Hf2S2SeTe in P1, no. 1; r²SCAN-L; density of states within about 0.4 eV of the Fermi energy: 0.149 states/eV per atom
Sr3In4Al2 in C2/m, no. 12, (010) slab, 9.7 Å slab; HISS; density of states within about 0.2 eV of the Fermi energy: 0.527 states/eV per atom
Ta2WSe4Te2 in P3m1, no. 156, S_Te center (site 1 of 2), on 1 of 8 sublattice sites; HSE (remark: doubtful: it includes the strain energy of another functional's geometry); substitution energy: -1.2 eV
SnGe9Si2 in P-4m2, no. 115, Ge_Sn⁰ center, 48-atom supercell; r²SCAN; average nearest-neighbor outward relaxation at the defect site: -0.127 Å; max. displacement of host atoms: 0.128 Å
AlIn7Se8 in Cm, no. 8; rev-vdW-DF2; cell volume per atom: 29 Å³ per atom
CaPbMoO5 in Imm2; ωB97X; calculated band gap E_g: 8.0 eV
Fe2Co2Ni in R3m, no. 160; GGA-PBEsol; formation enthalpy: 0.1 eV per atom
KAg2VO4 in I-42m, no. 121; HSE; calculated band gap E_g: 2.8 eV
AuAl8 in I4/mmm, no. 139; EAM (force field); bulk modulus K: 81 GPa
Ba3Sr4O7 in Immm, no. 71, P_O center (site 4 of 4), on 1 of 14 sublattice sites; HSE; calculated largest spacing between adjacent energy levels near the Fermi level: 1.488 eV; calculated HOMO-LUMO energy gap ΔE_HL: 1.488 eV; net spin magnetisation per cell: 1 Bohr magnetons; maximum local spin moment: 0.636 Bohr magnetons
CaSc2MoO6 in R3, no. 146, H_O center (4-fold site), on 1 of 24 sublattice sites; r²SCAN (remark: doubtful: two programs disagree under PBEsol); maximum local spin moment: 1.794 Bohr magnetons
G-phase MnAl12, Fe_Mn center, on 1 of 4 sublattice sites; optB88-vdW; density of states within about 0.4 eV of the Fermi energy: 0.302 states/eV per atom
YAgSe2 in P212121; r²SCAN; cell volume per atom: 25 Å³ per atom
HgZnSSe in P222_1, no. 17, (110) slab, 8.1 Å slab; GGA-PBEsol; EA: 4.4 eV
HfTiAsP in P-3m1, no. 164; GGA-PBEsol; cell volume per atom: 17 Å³ per atom
La2AuCu2 in P4/mbm, no. 127, Co_Cu center, on 1 of 12 sublattice sites; MACE-MPA-0 (machine-learned potential); substitution energy: 0.1 eV
CsK2Br3 in P-3m1, no. 164; HSE; calculated band gap E_g: 5.5 eV
H2CuSeO5 in P-1, no. 2, F_O center (site 5 of 5), on 1 of 20 sublattice sites; GGA-PBEsol; a: 5.309 Å; cell length b: 5.455 Å; lattice parameter c: 7.744 Å; d_avg (doped site to nearest atom): 1.906 Å; per-atom volume change ΔV/V_0: 1.261 %
Co5Pd3 in P3m1; HSE (remark: doubtful: the run may have ended in a false, metastable or unconverged electronic or spin state); net magnetic moment μ: 1.4 Bohr magnetons per atom
V6NiP in P3, no. 143; r²SCAN; cell volume per atom: 12 Å³ per atom
BaAg2Sn2 in I4/mmm, no. 139, Ca_Ba center, on 1 of 5 sublattice sites; r²SCAN+SOC (remark: doubtful: it includes the strain energy of another functional's geometry); substitution energy: 0.8 eV
YbCeSe3 in Cmcm, no. 63, (110) slab, 3.8 Å slab; GGA-PBEsol (remark: doubtful); EA: 4.8 eV
CaRh2GaSi in I4mm, no. 107, Zn_Si center, on 1 of 5 sublattice sites; GGA-PBEsol; substitution energy: 1.8 eV
La3IrNi2Zn3 in P-62m, no. 189; vdW-DF-cx (remark: doubtful: it includes the strain energy of another functional's geometry); formation enthalpy: -0.4 eV per atom